- tetragonal O$_4$Sr$_2$Tc(0 0 1) (I4/mmm, no. 139), 19.2 Å thick film: r2SCAN vacuum work function 1.94 eV
- trigonal As$_2$BiY$_3$(10-10) (P-3m1, no. 164), 14.3 Å thick film: MGGAC vacuum work function 4.01 eV
- MgRuGa, (100) film, about 10 Å thick (on the ordered crystal's own axes): HSE06 vacuum work function 4.23 eV
- tetragonal FePt$_5$(1 1 0) (P4/mmm, no. 123), 7.7 Å thick film: PBEsol vacuum work function 5.48 eV
- TiAlN (I-4m2), (100) surface, 8.3 Å film: rMS-RPBEl vacuum work function 3.19 eV
- tetragonal CuNb$_3$Ru$_4$(1 0 0) (I4/mmm, no. 139), 4.4 Å thick film: r2SCAN vacuum work function 4.49 eV
- WTi2VC4 (R3m), (11-20) surface, 4.5 Å film: PBEsol vacuum work function 4.27 eV
- Al$_4$CoTi, (010)-cut slab, film thickness ~10 Å, plane indexed on the ordered lattice, Si replacing the outermost Al atoms: PBEsol vacuum work function 4.49 eV
- Se$_2$Ta, substitutional S on the Se site in a sheet, 1 of 24 replaced: r2SCAN vacuum work function 5.62 eV
- orthorhombic LaMg$_2$Pd(0 0 1) (Cmcm, no. 63), 12.4 Å thick film: r2SCAN+SOC vacuum work function 3.29 eV
- Mg$_3$Sr$_4$, (110)-cut slab, ≈9 Å thick, Mg → Al substitution at the outermost Mg sites: HSE06 vacuum work function 2.60 eV
- tetragonal SnV$_2$(1 0 1) (I4/mmm, no. 139), 6.1 Å thick film: HSE06 vacuum work function 3.54 eV
- rhombohedral Mo$_7$Ta(10-10) (R-3m, no. 166), 5.1 Å thick film: HSE06 vacuum work function 4.05 eV
- Au3Sn2Ge2 (C2/m), (001) surface, 12.5 Å film: PBEsol vacuum work function 4.56 eV
- monoclinic CN$_2$Zr$_8$(0 1 0) (C2/m, no. 12), 11.5 Å thick film: HSE06 vacuum work function 3.01 eV
- orthorhombic Nb3MoCN2 (Immm), (1 0 0) face, t_film = 8.7 Å: WC vacuum work function 3.19 eV
- trigonal BiIn$_2$Ni$_2$(11-20) (P3m1, no. 156), 8.8 Å thick film: HSE06 vacuum work function 4.10 eV
- orthorhombic Ni$_3$SbSn$_2$(1 1 0) (Cmcm, no. 63), 5.9 Å thick film: LDA vacuum work function 4.61 eV
- tetragonal AgBaCuSb$_2$(1 0 0) (P4/nmm, no. 129), 9.4 Å thick film: r2SCAN vacuum work function 3.93 eV
- RhNiP (P-62m), (10-10) surface, 20.4 Å film: r2SCAN+rVV10 vacuum work function 5.04 eV
- cubic SnZr$_3$(1 1 1) (Pm-3m, no. 221), 15.3 Å thick film: HSE06 vacuum work function 4.05 eV
- FePd2Au (P4/mmm), (110) surface, 5.9 Å film: PBEsol vacuum work function 5.01 eV
- tetragonal Ir$_2$Si$_2$Sr(1 0 0) (I4/mmm, no. 139), 8.2 Å thick film: LDA (remark: doubtful) vacuum work function 4.22 eV
- rhombohedral Al(10-11) (R-3m, no. 166), 12.2 Å thick film: HSE06 vacuum work function 4.04 eV; vs expt.: Al (Fm-3m): work function = 4.1 eV (metal in Al-SiO2-Si contact)